First-principles data

We ran r2SCAN meta-GGA on Be2GaPN4 (space group Pmn21) and found that its calculated E_gap is 5.26 eV. When the Lu-Ir-Al compound Lu₂IrAl₃ (space group P6₃/mmc, hexagonal) is calculated with r2SCAN meta-GGA, the average volume per atom is 18.1 Å^3/atom.